Simulation summary

ZnCoFeV (space group F-43m)
functional: DFT (r2SCAN)
Re(ε) at 633 nm: 8.1
ε2 at 633 nm: 27